{"compound": "silicon-I", "system": "N_Si-C_i pair, charge +1, atom: C with 4 Si at 1.86 to 2.04 Å, part of the defect", "method": "r2SCAN ΔSCF", "remark": "such values missed their lab check; one k-point can split like atoms by about 0.3 eV", "C 1s core-level shift with respect to C_Si in the 0 charge state [eV]": 0.33, "initial-state contribution to the C 1s core-level shift relative to substitutional C on the Si site in charge state 0 [eV]": 0.27, "core-hole screening contribution to the C 1s binding-energy shift with respect to substitutional C_Si with charge 0 [eV]": 0.06}
{"compound": "bare Mo(110) slab", "system": "C atom (in CH3; bonded to 3 H, and to 3 Mo of the surface) of the adsorbed product of the step NMe2* → NMe* + CH3* (earlier: NMe2 is adsorbed alone), areal coverage of 0.89 per square nanometer", "method": "r2SCAN ΔSCF on r2SCAN+rVV10 geometries", "remark": "not checked against measurements; the product may have lower forms", "core-level C 1s binding-energy shift (relative to C bonded to 3 H and N in gaseous HNMe2, after adding the adsorbate-free surface's work function) [eV]": -2.53, "initial-state part of the C 1s shift (relative to C bonded to 3 H and N in gaseous HNMe2, after adding the adsorbate-free surface's work function) [eV]": 1.23, "final-state (screening) part of the C 1s shift (relative to C bonded to 3 H and N in gaseous HNMe2, after adding the adsorbate-free surface's work function) [eV]": -3.76}
{"compound": "silanol-terminated SiO2 (α-cristobalite, (101) face) with 4.9 single ≡Si–OH sites per nm²", "system": "C atom (in C8H12HfNO2; bonded to H, 2 C and Hf; one of 5 alike) of the adsorbed product of the step O-Hf(C5H5)(NMe2)2* + HCOOH → O-Hf(C5H5)(NMe2)(O2CH)* + HNMe2 (earlier: HfCp(NMe2)3 binds at O-H and loses NMe2 as HNMe2), areal coverage of 0.61 per square nanometer", "method": "PBEsol ΔSCF on r2SCAN+rVV10 geometries", "remark": "not checked against measurements; the product may have lower forms", "BE(C 1s) − BE(C 1s of C bonded to H, 2 C and Hf in gaseous HfCp(NMe2)3) [eV]": 0.38}
{"compound": "bare W(110) slab", "system": "C atom (bonded to 2 H and 2 C; one of 2 alike) of intact adsorbed BuOH, areal coverage of 0.88 per square nanometer", "method": "r2SCAN ΔSCF on r2SCAN+rVV10 geometries", "remark": "not checked against measurements", "core-level C 1s binding-energy shift (relative to C bonded to 2 H and 2 C in gaseous BuOH, 1.52 and 1.52 Å from its heavy neighbours, after adding the adsorbate-free surface's work function) [eV]": -0.43, "initial-state part of the C 1s shift (relative to C bonded to 2 H and 2 C in gaseous BuOH, 1.52 and 1.52 Å from its heavy neighbours, after adding the adsorbate-free surface's work function) [eV]": 1.58, "final-state (screening) part of the C 1s shift (relative to C bonded to 2 H and 2 C in gaseous BuOH, 1.52 and 1.52 Å from its heavy neighbours, after adding the adsorbate-free surface's work function) [eV]": -2.01}
{"compound": "a-InGaZnO4 with OH coverage of 6.9 nm⁻²", "system": "C atom (bonded to H, N and C; one of 2 alike) of intact adsorbed pyridine, areal coverage of 0.86 per square nanometer", "method": "PBEsol ΔSCF on r2SCAN+rVV10 geometries", "remark": "not checked against measurements; one small patch, and a learned potential made the glass; the surface is metastable, as it has a lower form; a bond of the surface opens", "core-level C 1s binding-energy shift (relative to C bonded to H, N and C in gaseous pyridine) [eV]": -0.49}
{"compound": "clean C54 TiSi2(001) surface", "system": "C atom (bonded to H, 2 C and Ru; one of 4 alike) of intact adsorbed RuCp2, areal coverage of 0.64 per square nanometer", "method": "PBEsol ΔSCF on r2SCAN+rVV10 geometries", "remark": "not checked against measurements; the thin slab distorts; the surface is metastable, as it has a lower form; partly dissociated, with a bond stretched by over 18%", "vacuum-referenced C 1s binding-energy shift (work function of the adsorbate-free surface added) vs. C bonded to H, 2 C and Ru in gas-phase bis(cyclopentadienyl)ruthenium [eV]": -1.46}
{"compound": "bare (-111) surface of monoclinic HfO2", "system": "C atom (bonded to 3 H and C; one of 2 alike) of intact adsorbed acetylacetone (enol), areal coverage of 0.76 per square nanometer", "method": "r2SCAN ΔSCF on r2SCAN+rVV10 geometries", "remark": "not checked against measurements; at best metastable, as a reacted form is lower", "C 1s CLS (zero at C attached to 3 H and C in gas-phase acacH, with a heavy-atom bond length of 1.49 Å) [eV]": -1.21, "initial-state part of the C 1s shift (relative to C bonded to 3 H and C in gaseous Hacac, 1.49 Å from its heavy neighbour) [eV]": 0.10, "final-state (screening) part of the C 1s shift (relative to C bonded to 3 H and C in gaseous Hacac, 1.49 Å from its heavy neighbour) [eV]": -1.31}
{"compound": "SiO2/4H-SiC(11-20)", "system": "C atom (bonded to 4 Si at 1.85 to 2.12 Å; 3.0 Å from the defect's centre; 5.2 Å into the 4H-SiC from the interface) at a C vacancy (charge -2; 3.8 Å into the 4H-SiC from the interface) in a stack", "method": "PBEsol ΔSCF on HSE06 geometries", "remark": "atoms' shifts narrowly missed their lab check; one small model of the interface", "C 1s CLS vs. the same atom with the defect absent [eV]": -1.27, "initial-state contribution to the C 1s core-level shift relative to the same atom without the defect [eV]": -1.06, "final-state relaxation contribution to the C 1s BE shift vs. the same atom with no defect [eV]": -0.21}